{"compound": "RbZnP (0001)", "space_group": "No. 194", "method": "DFT-r2SCAN", "specific surface energy [J/m2]": 0.47}
{"compound": "Ti4ZnBi2 (100)", "space_group": "No. 140", "method": "r²SCAN+rVV10", "specific surface energy [J/m2]": 1.43}
{"compound": "Na3Sr2SbO6 (103)", "space_group": "No. 70", "method": "DFT-r2SCAN", "specific surface energy [J/m2]": 0.64}
{"compound": "AgCuZnSnTe4 (101)", "space_group": "No. 82", "method": "DFT-r2SCAN", "specific surface energy [J/m2]": 0.34}
{"compound": "HoPtIn (10-11)", "space_group": "No. 189", "method": "DFT-r2SCAN", "specific surface energy [J/m2]": 1.29}
{"compound": "HfMoO4 (11-1)", "space_group": "No. 14", "method": "r²SCAN+rVV10", "specific surface energy [J/m2]": 2.05}
{"compound": "Ba2GdMoO6 (11-1)", "space_group": "No. 87", "method": "DFT-r2SCAN", "specific surface energy [J/m2]": 0.98}
{"compound": "Pr3Si2 (210)", "space_group": "No. 127", "method": "DFT-r2SCAN", "specific surface energy [J/m2]": 1.12}
{"compound": "Mg7NiSc16O32 (100)", "space_group": "No. 215", "method": "DFT-r2SCAN", "specific surface energy [J/m2]": 1.33}
{"compound": "PrNi4B (10-12)", "space_group": "No. 191", "system": "no spin", "method": "RPBE", "specific surface energy [J/m2]": 1.53}
{"compound": "Ti3O2 (11-23)", "space_group": "No. 167", "method": "DFT-r2SCAN", "specific surface energy [J/m2]": 1.70}
{"compound": "Ir3Se8", "space_group": "R-3", "system": "(10-11) surface", "method": "r²SCAN+rVV10", "specific surface energy [J/m2]": 1.00}
{"compound": "Ba4IrO6", "space_group": "R-3c", "system": "(11-20) surface", "method": "r²SCAN+rVV10", "specific surface energy [J/m2]": 0.87}
{"compound": "MgHg3S4 (100)", "space_group": "No. 215", "method": "r²SCAN+rVV10", "specific surface energy [J/m2]": 0.34}
{"compound": "Ba2PbB6O12 (10-17)", "space_group": "No. 148", "method": "DFT-r2SCAN", "specific surface energy [J/m2]": 0.34}
{"compound": "Sc6MnRu5 (101)", "space_group": "No. 71", "method": "DFT-r2SCAN", "specific surface energy [J/m2]": 1.91}